DFT results

crystal  case  method  remark  result
monoclinic HfO2(001)/amorphous SiO2 stack  O atom (bonded to 4 Hf at 2.08 to 2.42 Å; 2.1 Å from the defect's centre; 5.3 Å into the monoclinic HfO2 from the interface) at an O vacancy (charge +2; 5.9 Å into the monoclinic HfO2 from the interface) in a stack  PBEsol ΔSCF on HSE06 geometries  atoms' shifts narrowly missed their lab check; one small model of the interface  E_B(O 1s) − mean E_B(O 1s, interior of defect-free monoclinic HfO2) 1.10 eV; initial-state contribution to the O 1s core-level shift relative to the average line inside defect-free monoclinic HfO2 1.16 eV; O 1s core-level shift due to final-state effects, taking as reference the mean line inside the defect-free monoclinic HfO2 layer -0.06 eV
substitutionally Br-doped w-CdSe (P6_3mc), Br on 6.25% of the Se sites, 1.1×10²¹ cm⁻³  neutral dopants in a periodic supercell, lattice constants fixed at the undoped r2SCAN+rVV10 values, without SOC  LAK on r2SCAN geometries  the same calculation in HSE06 missed its lab check  Fermi energy referenced to the VBM 2.778 eV; increase in the optical gap ΔE_g,opt 1.390 eV; electron conductivity effective mass 0.478 m0; unscreened plasma energy ħω_p 1.78 eV
reaction Al(CH3CH(CH2)CH3)2Cl* → Al(CH3CH(CH2)CH3)2* + Cl* on Al-terminated D023-ZrAl3(110)  -  optB88-vdW//rev-vdW-DF2  this method puts whole depositions too far uphill  ΔE_r (each adsorbed species calculated separately) -0.09 eV
vapor-phase oxidative addition reaction between Ir(acac)(CO)2 and NH3 yielding IrH(acac)(NH2)(CO)2  acac: acetylacetonate  ωB97X-D3(BJ)  -  interatomic distance of the former N–H bond in the product 2.57 Å; MBO of the broken N–H bond in the product 0.00; MBO of the newly formed Ir–N bond in the product 0.85
θ-TaN(0001), with a full layer of NH in the places of the next N  adsorbed product of the step N-H* + SiMe3(NMe2) → N-SiMe3* + HNMe2, adsorbed at a surface density of 1.12 × 10¹⁴ per cm²  r2SCAN on r2SCAN+rVV10 geometries  an idealized termination; the program warned about the relaxation's electronic state; the product may have lower forms  work function after adsorption 3.40 eV
unmodified silver (111)  ordered monolayer of the amine C18H39N (R-NH2 → RNH2*, R = octadecyl)  BEEF-vdW on rev-vdW-DF2 geometries  not checked against measurements; a small difference, which magnifies errors; at one density or more, not every molecule is bonded to the surface  incremental reaction energy per added molecule (3.97 → 4.63 nm⁻², negative if exothermic) -1.6 eV; incremental reaction energy per added molecule (4.63 → 5.56 nm⁻², negative if exothermic) -1.4 eV
4H-SiC(11-20) with 7.5 HBr nm⁻² adsorbed on the initially clean surface  cell area 1.07 nm²  HSE06//r2SCAN+rVV10  r2SCAN+rVV10 missed its lab check on level shifts  ΔV_vac relative to the unmodified surface, referenced to the bulk-like potential in the slab interior 0.43 eV
amorphous In-Ga-Zn oxide (In:Ga:Zn = 1:2:1)  metal with a share of the trapped electrons at an O vacancy (charge 0)  r2SCAN  such values missed their lab check; a learned potential made the glass; some sites include a lasting rearrangement of the glass  absolute ⁷¹Ga C_Q (highest of 38 sites where that metal is Ga) 33.6 MHz; 1σ spread of the ⁷¹Ga NQCC (C_Q, absolute value) across 38 Ga-occupied sites 6.2 MHz; mean ⁷¹Ga NQCC magnitude C_Q, averaged over the 35 sites bonded to 3 O 19.0 MHz; mean ⁷¹Ga NQCC magnitude C_Q, averaged over the 3 sites bonded to 4 O 22.0 MHz